Si3Ge (P-4m2) with Ga on 0.694% of the Si sites (2.5×10²⁰ cm⁻³), ordered alloy, periodic array of neutral dopants, site beside 2 Si and 2 Ge, at the undoped r2SCAN lattice, site symmetry mm2, no spin-orbit coupling | TASK on r²SCAN geometries (remark: the same calculation in HSE06 missed its lab check; another form is close in energy, and other methods may prefer it) | calculated doping-induced band gap change between the host-like band edges: -0.044 eV
4H-SiC (P63mc) with Ti on 6.25% of the Si sites (3.0×10²¹ cm⁻³), periodic array of neutral dopants, site beside 4 C (quasi-cubic), at the undoped r2SCAN lattice, site symmetry 3m, no spin-orbit coupling | HSE06 on r²SCAN geometries (remark: this method missed its lab check; another form is close in energy, and other methods may prefer it; other states lie between the host-like edges) | calculated doping-induced band gap change between the host-like band edges: 0.095 eV
Sn-doped diamond (Fd-3m) with [Sn] = 5.5×10²¹ cm⁻³ (3.12 at.% on C sites), neutral dopants arranged periodically, fixed undoped r2SCAN cell, without spin-orbit interaction | DFT-r2SCAN (remark: the same calculation in HSE06 missed its lab check; other states lie between the host-like edges) | calculated doping-induced band gap change between the host-like band edges: -0.771 eV
Si-doped cubic BN (F-43m) with 1.56% of the B sites substituted (1.3×10²¹ cm⁻³), neutral dopants arranged periodically, fixed undoped r2SCAN cell, without spin-orbit interaction | LAK on r²SCAN geometries (remark: the same calculation in HSE06 missed its lab check) | calculated doping-induced band gap change between the host-like band edges: -0.145 eV
Si-doped cubic BN (F-43m) with 3.12% of the N sites substituted (2.7×10²¹ cm⁻³), neutral dopants in a periodic supercell, lattice constants fixed at the undoped r2SCAN values, 3m site symmetry, without SOC | TASK on r²SCAN geometries (remark: not checked against measurements; another form is close in energy, and other methods may prefer it; other states lie between the host-like edges) | calculated doping-induced band gap change between the host-like band edges: 0.409 eV
rutile GeO2 (P42/mnm) with Ti on 2.08% of the Ge sites (7.5×10²⁰ cm⁻³), periodic array of neutral dopants, at the undoped r2SCAN lattice, no spin-orbit coupling | LAK on r²SCAN geometries (remark: the same calculation in HSE06 missed its lab check; other states lie between the host-like edges) | calculated doping-induced band gap change between the host-like band edges: 0.101 eV
AlP (F-43m) with Cd on 6.25% of the Al sites (1.5×10²¹ cm⁻³), periodic array of neutral dopants, at the undoped r2SCAN lattice, no spin-orbit coupling | HSE06 on r²SCAN geometries (remark: this method missed its lab check) | calculated doping-induced band gap change between the host-like band edges: -0.133 eV
BP (F-43m) with 3.12% of the P atoms replaced by Ge (1.3×10²¹ cm⁻³), neutral dopants arranged periodically, fixed undoped r2SCAN cell, without spin-orbit interaction | HSE06 on r²SCAN geometries (remark: this method missed its lab check) | calculated doping-induced band gap change between the host-like band edges: -0.161 eV
α-phase Ga2O3 (space group R-3c) with 3.12% of the Ga atoms replaced by Sn (1.3×10²¹ cm⁻³), neutral dopants arranged periodically, fixed undoped r2SCAN cell, without spin-orbit interaction | TASK on r²SCAN geometries (remark: the same calculation in HSE06 missed its lab check) | calculated doping-induced band gap change between the host-like band edges: -0.111 eV
BAs (F-43m) with Si on 6.25% of the B sites (2.3×10²¹ cm⁻³), periodic array of neutral dopants, at the undoped r2SCAN lattice, no spin-orbit coupling | DFT-r2SCAN (remark: the same calculation in HSE06 missed its lab check) | calculated doping-induced band gap change between the host-like band edges: -0.113 eV
wurtzite CdS (P6₃mc) in which 1.39% of the Cd sites hold Al, a dopant density of 2.8×10²⁰ cm⁻³, periodic dopant array, charge state q = 0, cell fixed to the undoped r2SCAN+rVV10 lattice, no SOC | LAK on r²SCAN geometries (remark: the same calculation in HSE06 missed its lab check) | calculated doping-induced band gap change between the host-like band edges: -0.004 eV
2H-MoSe2:I (P63/mmc, [I] = 3.2×10²⁰ cm⁻³, 1% of Se sites), non-SOC calculation, bulk layered phase, ordered array of charge-neutral dopants, undoped lattice constants from r2SCAN+rVV10 | r²SCAN on r²SCAN+rVV10 geometries (remark: the same calculation in HSE06 missed its lab check) | calculated doping-induced band gap change between the host-like band edges: -0.045 eV
1.56 at.% Zn-substituted Ge (Fd-3m, impurity density 6.8×10²⁰ cm⁻³), non-SOC calculation, ordered array of neutral impurities, host at its undoped r2SCAN lattice constants, conduction band edge defined at L | LAK on r²SCAN geometries (remark: the same calculation in HSE06 missed its lab check) | calculated doping-induced band gap change between the host-like band edges: -0.136 eV
InP (F-43m) at a substitutional Al doping level of 3.1×10²⁰ cm⁻³ (In-site dopant fraction x = 1.56%), periodic dopant array, charge state q = 0, cell fixed to the undoped r2SCAN+rVV10 lattice, no SOC | LAK on r²SCAN geometries (remark: the same calculation in HSE06 missed its lab check) | calculated doping-induced band gap change between the host-like band edges: 0.011 eV
Zn-substituted GaAlAs2 (P-4m2, 6.25% of Al atoms replaced, dopant density 6.8×10²⁰ cm⁻³), atomically ordered alloy, neutral dopants on a regular lattice, r2SCAN cell of the dopant-free crystal, SOC off | LAK on r²SCAN geometries (remark: the same calculation in HSE06 missed its lab check) | calculated doping-induced band gap change between the host-like band edges: -0.065 eV
beta-Ga2O3 (C2/m) containing 3.2×10²¹ manganese atoms per cubic centimeter in place of 8.33% of its gallium atoms, r2SCAN cell dimensions of the dopant-free crystal, periodic neutral dopants on 6-coordinate sites with O ligands, local point group m, spin-orbit effects excluded | LAK on r²SCAN geometries (remark: not checked against measurements; another form is close in energy, and other methods may prefer it; other states lie between the host-like edges) | calculated doping-induced band gap change between the host-like band edges: 0.200 eV